{"compound": "Sc diffusion along the (10-11)[1-210] symmetric tilt grain boundary in hcp Ru", "method": "DFT-r2SCAN", "remark": "this method missed its lab check", "migration barrier of the pair of substitutional Sc and a vacancy on Ru sites (along [1-210]) [eV]": 2.08, "migration barrier of the pair of substitutional Sc and a vacancy on Ru sites (along [10-1-2]) [eV]": 2.93}